When a single Ru adatom at a B step (with a triangular microfacet) of fcc Co(111) is calculated with transition-state theory on r2SCAN+rVV10 with RPBE's prefactor (remark: this method missed its lab check on barriers), the rate per path of hopping along the step's foot (25 °C) is 210000 s⁻¹, the rate per path of hopping along the step's foot (100 °C) is 5.2e+06 s⁻¹, the rate per path of hopping along the step's foot (250 °C) is 2e+08 s⁻¹ and the rate per path of hopping along the step's foot (400 °C) is 1.6e+09 s⁻¹. We ran harmonic transition-state theory on optB88-vdW//rev-vdW-DF2 on the reaction N2* → 2 N* on Si-terminated CoSi2(111) precovered with 16.1 Si per nm² (1.12 nm² cell) (remark: the same calculation in rev-vdW-DF2 missed its lab check on clean surfaces' barriers; the surface itself rearranges; the products may have a lower form, or attract) and found that its log10 of the backward rate constant in s⁻¹ (300 °C, per site at unit coverages) is 2.1. When the (110) surface of TiSi2 (Fddd) (outer planes as cut: Ti2/Si2/Si2/Ti2 at depths of 0.0/0.7/1.4/2.1 Å, axes: 4.8 × 8.3 × 8.5 Å) is calculated with optB88-vdW//rev-vdW-DF2 (remark: not checked against measurements), the work function is 3.63 eV. As measured, TiSi2 (Fddd) has a work function of 3.95 eV. We ran r2SCAN on r2SCAN+rVV10 geometries on a Br atom (bonded to Hf, and to 3 Ru of the surface; one of 2 alike) of intact adsorbed HfBr4 on Ru(0001) with one hcp-bound O atom per four top-layer Ru atoms (2×2 periodicity) (0.99 nm⁻² coverage) (remark: partly dissociated, with a bond stretched by over 18%; a bond of the surface opens) and found that its Bader charge of Br (ground state) is -0.41 e, its Bader charge of Br (with the core hole, counting its charge) is 0.03 e and its adsorbate's gain of Bader electrons with the core hole (which overstates the charge transfer) is 0.65. We ran r2SCAN+rVV10 on a Hf0.5Zr0.5O2(001) thin-film capacitor (polar Pca21 phase, NiO2-terminated LaNiO3(001) electrodes, short-circuited) (8 cation planes thick, ordered alloy, cubic perovskite LaNiO3 strained to fit the film, abrupt single-domain model, polarization counted from cubic fluorite) (remark: not checked against measurements; the electrode is strained by up to 6.2%; an electrode reconstructed; a band edge is near the Fermi level in r2SCAN+rVV10, so carriers may spill into the film) and found that its out-of-plane zero-field polarization of the structure in the film's middle (counted from cubic fluorite) is 52.1 μC/cm² and its electric displacement field in the film's middle is 51.1 μC/cm². We ran rev-vdW-DF2 on ring-C5 adsorbed on Mo(110) (ring-C5: a ring of bare carbon atoms) and found that its net Bader charge on the adsorbate is -2.47 e, its work function change on adsorption (one adsorbate per 1.12 nm²) is 0.25 eV and its highest harmonic wavenumber of the adsorbate is 941 cm-1. We ran GGA-PBEsol on a pseudomorphic Co film on Pd(100) (remark: the same calculation in r2SCAN+rVV10 missed its lab check on wetting) and found that its energy per atom to add monolayer 1 from the unstrained bulk metal (negative if it wets) is 0.58 eV, its energy per atom to add monolayer 2 from the unstrained bulk metal is -0.04 eV, its energy per atom to add monolayer 3 from the unstrained bulk metal is 0.20 eV, its change in surface energy from the first monolayer, against the bulk metal is 1.23 J/m², its binding energy per atom of the first monolayer against free atoms (positive if bound) is 5.24 eV and its energy per atom to bury the first monolayer under the substrate's top layer is -0.63 eV. When the reaction HfBr3* + F* + HBr(g) → HfBr4* + HF(g) at a top Hf atom (originally bonded to already come out onto the surface, 6.3 Å from its site, and has 6 F) on F-covered monoclinic HfO2(-111), 18.3 F atoms/nm² (rebuilt surface, 1.31 nm² simulation cell) is calculated with ωB97M-V//r2SCAN+rVV10 (remark: not checked against measurements; a state may be metastable; the surface has many rebuilt forms, and lower ones may exist; the surface is metastable, as it has a lower form), the reaction energy of the ligand's uptake is 0.50 eV.